Simulation summary

formula & space group & case & theory & remark & result \\
\hline
monoclinic Ga$_7$As$_6$Sb & Cm, monoclinic & $\mathrm{Va_{Ga}}^{0}$ defect (site 2 of 7), 42-atom cell & r2SCAN & doubtful & total magnetic moment per cell 0.250 μB; maximum local spin moment 0.039 μB \\
triclinic LuWO$_4$Cl & P-1, triclinic & $\mathrm{Va_{Lu}}^{0}$ defect, 42-atom cell & PBEsol & - & total magnetic moment per cell 1 μB; maximum local spin moment 0.385 μB \\
tetragonal CoPd$_3$ & P4/mmm, tetragonal & $\mathrm{Ag_{Pd}}$ defect (next to 12 Pd), 1 in 24 & HSE12s & doubtful & total magnetic moment per cell 25.24 μB \\
rhombohedral SrRuO$_3$ & R-3c, rhombohedral & $\mathrm{Va_{O}}^{0}$ defect, 30-atom cell & HSEsol & - & total magnetic moment per cell 12 μB; maximum local spin moment 1.292 μB \\
tetragonal Li$_4$NpO$_5$ & I4/m, tetragonal & $\mathrm{H_{i}}^{0}$ defect, 30-atom cell & r2SCAN & - & total magnetic moment per cell 4 μB; maximum local spin moment 2.046 μB \\
tau-MnAl & P4/mmm, tetragonal & $\mathrm{Ag_{Mn}}$ defect, 1 in 16 & HSE06 & doubtful & total magnetic moment per cell 54.38 μB \\
cubic RhF$_3$ & Fd-3m, cubic & $\mathrm{O_{F}}$ defect, 8.33% O & PBEsol & - & total magnetic moment per cell 1 μB; maximum local spin moment 0.363 μB \\
stannite Cu$_2$ZnGeTe$_4$ & - & vanadium on the Zn site, 1 in 5 & r2SCAN & doubtful: the moment doesn't fit the electron count, so bands are partly filled on this k-mesh & total magnetic moment per cell 2.25 μB; maximum local spin moment 2.342 μB \\
zinc-blende InN & - & $\mathrm{Br_{N}}$ defect, 1 in 16 & r²SCAN+D3(BJ)-ATM & doubtful: the moment doesn't fit the electron count, so bands are partly filled on this k-mesh & total magnetic moment per cell 0.574 μB; maximum local spin moment 0.022 μB \\
rhombohedral Y$_6$ScAlN$_8$ & R-3m, rhombohedral & $\mathrm{Al_{N}}^{0}$ defect (site 2 of 4), 48-atom cell & r2SCAN & doubtful: the moment doesn't fit the electron count, so bands are partly filled on this k-mesh & total magnetic moment per cell 0.743 μB; maximum local spin moment 0.183 μB \\
Rb3MnH5 & I4/mcm & Co substituting for Mn, 1 in 4 & r²SCAN+rVV10 & not the ground state & total magnetic moment per cell 18 μB; maximum local spin moment 3.673 μB \\
Al7P2As5 & Imm2 & neutral P vacancy, 28-atom cell & r2SCAN & - & total magnetic moment per cell 1 μB; maximum local spin moment 0.104 μB \\
monoclinic Ga$_2$AlAsSe$_3$ & Cm, monoclinic & $\mathrm{Hg_{Al}}$ defect, 1 in 6 & HSE06 & doubtful & total magnetic moment per cell 0.000 μB \\
cubic AlN & F-43m, cubic & $\mathrm{Cr_{Al}}$ defect, 1 in 27 & vdW-DF-cx & - & total magnetic moment per cell 3 μB; maximum local spin moment 2.473 μB \\
HfGeO4 & I41/a & Ru substituting for Hf, 1 in 4 & vdW-DF & - & total magnetic moment per cell 2 μB; maximum local spin moment 1.452 μB \\
hexagonal HfCrAlC & P-6m2, hexagonal & $\mathrm{Al_{i}}^{0}$ defect, 32-atom cell & mBEEF & doubtful & total magnetic moment per cell 15.69 μB \\
wurtzite GaP & - & $\mathrm{Te_{Ga}}$ defect, 1 in 18 & r2SCAN & doubtful: the moment doesn't fit the electron count, so bands are partly filled on this k-mesh & total magnetic moment per cell 0.745 μB; maximum local spin moment 0.142 μB \\
tetragonal ZnTa$_2$N$_4$ & I4$_1$/amd, tetragonal & $\mathrm{Li_{Zn}}$ defect, 1 in 4 & r2SCAN & doubtful & total magnetic moment per cell 0.370 μB; maximum local spin moment 0.036 μB \\
rhombohedral FrSbO$_3$ & R-3, rhombohedral & $\mathrm{N_{O}}$ defect, 1 in 18 & r2SCAN & doubtful: the cell isn't fully relaxed & total magnetic moment per cell 1 μB; maximum local spin moment 0.777 μB \\
awaruite (Ni$_3$Fe) & - & $\mathrm{Re_{Ni}}$ defect, 1 in 24 & PBEsol & doubtful & total magnetic moment per cell 35.23 μB \\
Mg3Cd2ZnS6 & P3m1 & neutral H interstitial, 48-atom cell & HSE06 & doubtful & total magnetic moment per cell 0.500 μB; maximum local spin moment 0.106 μB \\
tetragonal Rh$_5$PtNi$_2$ & I4/mmm, tetragonal & $\mathrm{O_{i}}^{0}$ defect, 32-atom cell & HSE06 & - & total magnetic moment per cell 18 μB; maximum local spin moment 1.470 μB \\
Sc3Ga2Al3N8 & P3m1 & neutral Al vacancy (site 3 of 3), 64-atom cell & r2SCAN & - & total magnetic moment per cell 3 μB; maximum local spin moment 0.626 μB \\
β-Mg$_2$V$_2$O$_7$ & - & $\mathrm{As_{O}}$ defect (site 2 of 7), 7.14% As & PBEsol+U & - & total magnetic moment per cell 1 μB; maximum local spin moment 0.957 μB \\
wolframite-type InNbO$_4$ & - & $\mathrm{Cr_{In}}$ defect, 1 in 4 & r²SCAN+rVV10 & - & total magnetic moment per cell 3 μB; maximum local spin moment 2.591 μB \\
rhombohedral Ba$_2$TlNbO$_6$ & R-3, rhombohedral & $\mathrm{Tl_{Ba}}^{0}$ defect, 30-atom cell & optB88-vdW & doubtful: the moment doesn't fit the electron count, so bands are partly filled on this k-mesh & total magnetic moment per cell 0.875 μB; maximum local spin moment 0.220 μB \\
tetragonal RbKBrI & P4/mmm, tetragonal & $\mathrm{Va_{Rb}}^{0}$ defect, 32-atom cell & r2SCAN & doubtful: the moment doesn't fit the electron count, so bands are partly filled on this k-mesh & total magnetic moment per cell 0.762 μB; maximum local spin moment 0.100 μB \\
orthorhombic NiGaAlO$_4$ & Imma, orthorhombic & $\mathrm{Ga_{Ni}}^{0}$ defect, 28-atom cell & r2SCAN & not the ground state; doubtful: the moment doesn't fit the electron count, so bands are partly filled on this k-mesh & total magnetic moment per cell 5.294 μB; maximum local spin moment 1.564 μB \\
rhombohedral MgSc$_2$GeO$_6$ & R3, rhombohedral & $\mathrm{Zr_{Sc}}$ defect (site 1 of 2), 1 in 14 & PBEsol & doubtful: the moment doesn't fit the electron count, so bands are partly filled on this k-mesh & total magnetic moment per cell 0.750 μB; maximum local spin moment 0.092 μB \\
cubic PoO$_2$ & Fm-3m, cubic & $\mathrm{Bi_{Po}}$ defect, 1 in 16 & HLE16 & - & total magnetic moment per cell 1 μB; maximum local spin moment 0.135 μB \\
stibnite Sb$_2$S$_3$ & Pnma, orthorhombic & $\mathrm{Si_{Sb}}$ defect (3-fold site), 1 in 16 & r²SCAN+D3(BJ) & - & total magnetic moment per cell 1 μB; maximum local spin moment 0.262 μB \\
wolframite-type MgWO$_4$ & - & $\mathrm{Au_{Mg}}$ defect, 1 in 4 & PBEsol & doubtful: the moment doesn't fit the electron count, so bands are partly filled on this k-mesh & total magnetic moment per cell 0.655 μB; maximum local spin moment 0.299 μB \\